First-principles data

Crystal, System, Functional, Remark, Result
"hydroxylated monoclinic HfO2(-111), with 2.3 terminal OH and 2.3 bridging OH per nm²", "reaction O-H* + Sn(NMe2)4 → O-Sn(NMe2)3* + HNMe2 (first ligand exchange), 1.31 nm² cell", r2SCAN+rVV10, -, QTAIM (Bader) charge of the reacting H atom at the transition state 0.57 e; QTAIM (Bader) charge of the reacting Sn atom at the transition state 2.21 e; QTAIM (Bader) charge of the reacting N atom at the transition state -1.18 e
amorphous SiO2 surface bearing 4.1 OH groups per nm², "reaction O-H* + RuO4 → O-RuO3(OH)* at a full inhibitor layer of HCOOH (bound by HCOOH + OH* → CHO2* + H2O; 4.1 per nm²), less one molecule per cell,, 1.45 nm² cell", r2SCAN+rVV10, one patch of a glass that a learned potential made; the slab has a lower form, partial charge of the reacting H atom at the transition state from Bader analysis 0.65 e; partial charge of the reacting Ru atom at the transition state from Bader analysis 2.45 e